- PbTa₂O₆ [P4/mmm], +2.25% strain along [001], no Poisson relaxation: r²SCAN0 computed energy gap 4.21 eV